| crystal | space group | theory | cell volume per atom [A^3/atom] |
|---|---|---|---|
| hexagonal HoFe3Ge2 | P63/mmc | r2SCAN | 15.7 |
| trigonal TaCo3Ga2 | P-3m1 | r2SCAN+rVV10 | 12.4 |